With DFT (LDA), we obtain for FeMn$_{3}$Ni$_{3}$ [R3m] an average DOS within approximately ±0.2 eV of the Fermi level of 1.512 states/eV per atom.